First-principles data

harmonic phonons in HSE06 (as a correction to r2SCAN's) gives aluminum arsenate in No. 13 a mean phonon frequency by HSE06 of 498 cm⁻¹, a zero-point energy by HSE06 of 92.7 meV per atom, a lowest frequency by HSE06 among the waves that double the primitive cell (negative if imaginary) of 150 cm⁻¹ and a top of the phonon spectrum by HSE06 of 905 cm⁻¹. harmonic phonons in HSE06 (with PBEsol+U's Born charges) predicts that Mg2VO4 in I41/amd has a mean phonon frequency by HSE06 of 402 cm⁻¹, a zero-point energy by HSE06 of 74.8 meV per atom, a lowest phonon among the waves that double the cell (negative if imaginary) by HSE06 of 97 cm⁻¹, a top of the phonon spectrum by HSE06 of 838 cm⁻¹, a root-mean-square displacement of V along one axis at 0 K by HSE06 of 0.0371 Å and a mean force constant of V by HSE06 of 479 N/m. harmonic phonons in HSE06 (as a correction to r2SCAN's) gives SrLa2O4 in No. 227 a mean phonon frequency by HSE06 of 242 cm⁻¹, a zero-point energy by HSE06 of 45.0 meV per atom, a lowest phonon among the waves that double the cell (negative if imaginary) by HSE06 of 53 cm⁻¹, a top of the phonon spectrum by HSE06 of 503 cm⁻¹, a root-mean-square displacement of Sr along one axis at 0 K by HSE06 of 0.0411 Å and a mean force constant of Sr by HSE06 of 101 N/m. harmonic phonons in HSE06 (as a correction to r2SCAN's) gives Zn2SnSiAs4 in No. 82 a mean phonon frequency by HSE06 of 187 cm⁻¹, a zero-point energy by HSE06 of 34.7 meV per atom, a lowest phonon among the waves that double the cell (negative if imaginary) by HSE06 of 55 cm⁻¹, a top of the phonon spectrum by HSE06 of 401 cm⁻¹, a root-mean-square displacement of Sn along one axis at 0 K by HSE06 of 0.0376 Å and a mean force constant of Sn by HSE06 of 181 N/m.